DFT results

- low-density amorphous InGaZnO4 (5.24 g/cm³), O atom (neighbours Ga at 1.86 Å (which has 4 O), Ga at 1.87 Å (4 O), In at 2.23 Å (5 O)), defect-free, melt-quenched sample 3, broadened by 1 eV, energy scale aligned to the experimental peak of ZnO: r2SCAN with half a core hole (remark: such values missed their lab check; a learned potential made the glass) leading-edge position of the O K-edge XAS at σ_abs = 0.25 Mb 532.57 eV, intensity-weighted mean energy of the O K-edge absorption (528–548 eV) 538.64 eV, X-ray energy at which the O K-edge absorption has its only peak 536.2 eV
- a-InGaZnO (In:Ga:Zn = 1:3:2), mean spectrum of 8 random O atoms, defect-free, melt-quenched sample 4, broadened by 1 eV, energy scale aligned to the experimental peak of ZnO: r2SCAN with a full core hole (remark: such values missed their lab check; a learned potential made the glass) leading-edge position of the O K-edge XAS at σ_abs = 0.25 Mb 532.52 eV, intensity-weighted mean energy of the O K-edge absorption (528–548 eV) 538.71 eV, X-ray energy at which the O K-edge absorption has its only peak 534.7 eV
- amorphous In-Ga-Zn oxide (In:Ga:Zn = 4:2:3), O atom (neighbours In at 2.05 Å (which has 4 O), In at 2.07 Å (6 O), In at 2.10 Å (5 O); 2.6 Å from the defect) at an O vacancy (charge 0; the missing O was bonded to 1 In, 1 Ga and 1 Zn; nearest metals Ga at 1.5 Å, Zn at 1.6 Å, In at 2.1 Å, In at 3.2 Å and In at 3.4 Å), 1 eV broadening, energy scale calibrated to ZnO's measured peak: LAK with a full core hole on r2SCAN geometries (remark: such values missed their lab check; a learned potential made the glass) leading-edge position of the O K-edge XAS at σ_abs = 0.25 Mb 531.14 eV, intensity-weighted mean energy of the O K-edge absorption (528–548 eV) 538.44 eV, 1st peak energy in O K-XANES (of 4 peaks) 532.5 eV, O K-edge absorption peak energy (2nd of 4 peaks) 535.8 eV, O K-edge photoabsorption peak location (no. 3 of 4) 538.0 eV, photon energy of the 4th of 4 absorption maxima at the oxygen K edge 547.3 eV
- a-InGaZnO (In:Ga:Zn = 1:1:2), O atom (neighbours Ga at 1.80 Å (which has 4 O), Zn at 1.96 Å (4 O), Zn at 1.96 Å (4 O)), defect-free, melt-quenched sample 2, broadened by 1 eV, energy scale aligned to the experimental peak of ZnO: r2SCAN with a full core hole (remark: such values missed their lab check; a learned potential made the glass) leading-edge position of the O K-edge XAS at σ_abs = 0.25 Mb 532.12 eV, intensity-weighted mean energy of the O K-edge absorption (528–548 eV) 538.51 eV, 1st peak energy in O K-XANES (of 3 peaks) 535.5 eV, O K-edge absorption peak energy (2nd of 3 peaks) 537.1 eV, O K-edge photoabsorption peak location (no. 3 of 3) 541.1 eV
- amorphous In-Ga-Zn oxide (In:Ga:Zn = 4:1:1), O atom (neighbours Ga at 1.88 Å (which has 4 O), In at 2.10 Å (5 O), In at 2.11 Å (4 O); 2.62 Å from the defect) at an O vacancy (charge 0; the missing O was bonded to 4 In; nearest metals In at 1.7 Å, In at 1.9 Å, In at 2.4 Å, In at 2.7 Å and In at 3.5 Å), 1 eV broadening, energy scale calibrated to ZnO's measured peak: r2SCAN with a full core hole (remark: such values missed their lab check; a learned potential made the glass) leading-edge position of the O K-edge XAS at σ_abs = 0.25 Mb 531.85 eV, intensity-weighted mean energy of the O K-edge absorption (528–548 eV) 538.22 eV, 1st peak energy in O K-XANES (of 2 peaks) 534.9 eV, O K-edge absorption peak energy (2nd of 2 peaks) 545.4 eV
- a-InGaZnO (In:Ga:Zn = 3:1:2), O atom (neighbours Ga at 1.91 Å (which has 4 O), In at 2.14 Å (5 O), In at 2.14 Å (5 O); 2.58 Å from the defect) at an O vacancy (charge +2; the missing O was bonded to 3 In; nearest metals In at 2.1 Å, In at 2.2 Å, In at 2.6 Å, In at 2.7 Å and Zn at 3.6 Å), broadening width 1 eV, energies corrected to reproduce the experimental peak in ZnO: r2SCAN with a full core hole (remark: such values missed their lab check; a learned potential made the glass) leading-edge position of the O K-edge XAS at σ_abs = 0.25 Mb 531.90 eV, intensity-weighted mean energy of the O K-edge absorption (528–548 eV) 538.26 eV, 1st peak energy in O K-XANES (of 3 peaks) 533.7 eV, O K-edge absorption peak energy (2nd of 3 peaks) 536.6 eV, O K-edge photoabsorption peak location (no. 3 of 3) 541.6 eV
- amorphous In-Ga-Zn oxide (In:Ga:Zn = 3:1:1), O atom (neighbours Ga at 1.85 Å (which has 4 O), In at 2.10 Å (5 O), In at 2.19 Å (6 O)), defect-free, quenched sample 2, 1 eV broadening, energy scale calibrated to ZnO's measured peak: r2SCAN with half a core hole (remark: such values missed their lab check; a learned potential made the glass) leading-edge position of the O K-edge XAS at σ_abs = 0.25 Mb 531.95 eV, intensity-weighted mean energy of the O K-edge absorption (528–548 eV) 538.45 eV, 1st peak energy in O K-XANES (of 2 peaks) 534.6 eV, O K-edge absorption peak energy (2nd of 2 peaks) 537.4 eV
- a-InGaZnO (In:Ga:Zn = 10:1:1), O atom (neighbours In at 2.15 Å (which has 6 O), In at 2.22 Å (6 O), In at 2.26 Å (6 O), In at 2.34 Å (5 O); 3.87 Å from the defect) at an O vacancy (charge +2; the missing O was bonded to 3 In and 1 Zn; nearest metals In at 2.5 Å, In at 2.5 Å, In at 2.6 Å, Zn at 2.7 Å and In at 3.3 Å), broadening width 1 eV, energies corrected to reproduce the experimental peak in ZnO: LAK with a full core hole on r2SCAN geometries (remark: such values missed their lab check; a learned potential made the glass) leading-edge position of the O K-edge XAS at σ_abs = 0.25 Mb 531.57 eV, intensity-weighted mean energy of the O K-edge absorption (528–548 eV) 537.86 eV, 1st peak energy in O K-XANES (of 3 peaks) 533.3 eV, O K-edge absorption peak energy (2nd of 3 peaks) 537.9 eV, O K-edge photoabsorption peak location (no. 3 of 3) 546.2 eV